Calculated properties

| Crystal | System | Functional | Remark | Energy change of the anion on relaxation from the neutral geometry [eV] |
|---|---|---|---|---|
| gaseous Mo(iPr)F5 | name: pentafluoro(isopropyl)molybdenum | ωB97M-V//ωB97X-D3(BJ) | - | -0.49 |
| gaseous SOCl | name: chlorooxosulfur | ωB97M-V//ωB97X-D3(BJ) | a ground state's spin is unsure | -0.29 |
| gaseous Ir(NH2)2 | name: diamidoiridium | ωB97M-V//ωB97X-D3(BJ) | - | 0.01 |
| gaseous RuF3 | name: ruthenium trifluoride | ωB97M-V//ωB97X-D3(BJ) | - | -0.43 |
| gaseous Mo(NtBu)Br2 | name: dibromo(tert-butylimido)molybdenum | ωB97M-V//ωB97X-D3(BJ) | a ground state's spin is unsure | -0.09 |
| gaseous Ru(OAc) | name: (acetato)ruthenium | ωB97M-V//ωB97X-D3(BJ) | not a one-electron transition, so may not be a spectrum's first strong band | -0.10 |
| gaseous W(O)H2 | name: dihydridooxotungsten | ωB97M-V//ωB97X-D3(BJ) | a ground state's spin is unsure | -0.03 |
| gaseous Cr(OH)2 | name: dihydroxochromium | ωB97M-V//ωB97X-D3(BJ) | spin-contaminated | -0.28 |
| gaseous RhOCl2 | name: dichlorooxorhodium | ωB97M-V//ωB97X-D3(BJ) | - | -0.59 |
| gaseous NiCl2(NMe3) | name: dichloro(trimethylamine)nickel | ωB97M-V//ωB97X-D3(BJ) | - | -0.17 |
| gaseous RhBr4 | name: rhodium tetrabromide | ωB97M-V//ωB97X-D3(BJ) | a ground state's spin is unsure | -0.46 |
| gaseous NiS | name: nickel monosulfide | ωB97M-V//ωB97X-D3(BJ) | a ground state's spin is unsure; not a one-electron transition, so may not be a spectrum's first strong band | -0.02 |